First-principles data

| Crystal | Theory | Computed band gap [eV] |
|---|---|---|
| antiperovskite Ca3NBi | r2SCAN+rVV10 | 0.66 |